Computed values

reaction Mo(PhEt)2(g) + 2 chd(g) → Mo(s) + 2 cyclo[C(CHCH2)CHCHCHCHCH](g) + 2 cyclo[CH2CH2CH2CH2CHCH](g), PhEt: ethylbenzene, chd: 1,3-cyclohexadiene by r²SCAN+rVV10//rev-vdW-DF2 (remark: this method missed its lab check, putting depositions too far uphill) → reaction energy without zero-point or thermal corrections -1.20 eV, reaction free energy ΔG(T = 200 °C, pi = 1 bar for each gas) -2.11 eV, reaction free energy ΔG(T = 300 °C, pi = 1 bar for each gas) -2.31 eV, reaction free energy ΔG(T = 400 °C, pi = 1 bar for each gas) -2.49 eV
the gas-phase dissociative ionization e⁻ + EtSH → C2H5⁺ + SH + 2 e⁻, parent molecule: ethanethiol by ωB97M-V//ωB97X-D3(BJ) (remark: not checked against measurements) → thermochemical threshold Eth(0 K) 11.13 eV
uncovered (0001) face of ruthenium, C atom (bonded to 2 C and S, and to Ru of the surface) of intact adsorbed PhSH, adsorbed at an areal density of 0.99/nm² by PBEsol ΔSCF on r²SCAN+rVV10 geometries (remark: not checked against measurements; at best metastable, as a reacted form is lower) → core-level C 1s binding-energy shift (relative to C bonded to 2 C and S in gaseous PhSH, after adding the adsorbate-free surface's work function) -0.94 eV
3-layer MoS₂ nanosheet with AbA CaC AbA interlayer registry, anions in capital letters, lowest plane first, gate-doped equally from both sides, carrier distribution at 300 K, atoms not allowed to move by LDA (remark: not checked against measurements) → proportion of carriers residing in layer 1 from the bottom for a total sheet hole density of 3×10¹³ cm⁻² 0.24, proportion of carriers residing in layer 2 from the bottom for a total sheet hole density of 3×10¹³ cm⁻² 0.52, proportion of carriers residing in layer 3 from the bottom for a total sheet hole density of 3×10¹³ cm⁻² 0.24, proportion of carriers residing in layer 1 from the bottom for a total sheet hole density of 1×10¹³ cm⁻² 0.23, proportion of carriers residing in layer 2 from the bottom for a total sheet hole density of 1×10¹³ cm⁻² 0.55, proportion of carriers residing in layer 3 from the bottom for a total sheet hole density of 1×10¹³ cm⁻² 0.23
aqueous SiH2-SiH2 in the ring SiH2(SiH2)5, starting structure, before any attack on the bond at the dash by B3LYP-D4/C-PCM → r(Si–Si_leaving) 2.348 angstrom
electron-attachment-induced fragmentation of gaseous Ge(OH) into OH⁻ and a neutral germanium atom by B2GP-PLYP-D3(BJ)//ωB97X-D3(BJ) (remark: not checked against measurements; an atom's spin-orbit lowering may be too small) → thermochemical threshold Eth(0 K) 2.49 eV
non-crystalline In–Ga–Zn oxide with [In]:[Ga]:[Zn] = 2:1:3, O atom (bonded to 2 In and 2 Zn; 3.20 Å from the defect) at interstitial H (charge -1; as H on metal; nearest metals Zn at 1.6 Å, Zn at 1.9 Å, Zn at 2.8 Å, Zn at 3.0 Å and In at 3.1 Å) by HSE06 on r²SCAN geometries (remark: such values missed their lab check; a learned potential made the glass; the structure isn't a minimum in HSE06; usually not the lowest form at this charge) → nuclear quadrupole coupling constant C_Q of ¹⁷O -2.54 MHz
OH-terminated amorphous SiO₂ (4.1 OH nm⁻²), C atom (in a molecule with no bond to the surface; bonded to 2 C and S) of intact adsorbed PhSH, adsorbed at an areal density of 0.69/nm² by r²SCAN+rVV10 (remark: one small patch, and a learned potential made the glass; the surface is metastable, as it has a lower form) → d(C–C) 1.39 angstrom, C-S bond distance 1.77 angstrom, Δz above the uppermost heavy atom of the adsorbate-free surface -0.1 angstrom